Computed values

Within PBEsol+D3(BJ), Mg6Zn2SeS5Te2 [Fmm2] (remark: doubtful: it includes the strain energy of another functional's geometry) is found to have a ΔE_mix vs. Pmm2 Mg3ZnSe3Te and Pmm2 Mg3ZnS3Te of 3.830 meV atom⁻¹.